At the r2SCAN meta-GGA level, MgRhAu2 (I4/mmm) shows a resistivity × MFP, worst axis of 12.2 ×10⁻¹⁶ Ω m².
According to r2SCAN meta-GGA, SrZnP (strontium zinc phosphide) (Pnma) has a resistivity × MFP, worst axis of 101 ×10⁻¹⁶ Ω m².
According to r2SCAN meta-GGA, Ba$_2$Zn$_3$Al$_5$ intermetallic (P$\bar{4}$m2) has a resistivity × MFP, worst axis of 26.9 ×10⁻¹⁶ Ω m².
At the r2SCAN meta-GGA level, ordered Ca$_2$Hg$_{0.5}$Cd$_{0.5}$Pb (R$\bar{3}$m) shows a resistivity × MFP, worst axis of 177 ×10⁻¹⁶ Ω m².
At the r2SCAN+rVV10 level, La$_2$PbSb (lanthanum lead antimonide) (Cmcm) shows a resistivity × MFP, worst axis of 60.9 ×10⁻¹⁶ Ω m².
According to r2SCAN meta-GGA, Pu$_2$Ir$_3$Al intermetallic (R$\bar{3}$m) has a resistivity × MFP, worst axis of 21.5 ×10⁻¹⁶ Ω m².
According to r2SCAN meta-GGA, SrHg$_2$ intermetallic (P6/mmm) has a resistivity × MFP, worst axis of 17.1 ×10⁻¹⁶ Ω m².
According to r2SCAN meta-GGA, HfNb$_3$C$_2$As$_2$ (P3m1) has a resistivity × MFP, worst axis of 20.6 ×10⁻¹⁶ Ω m².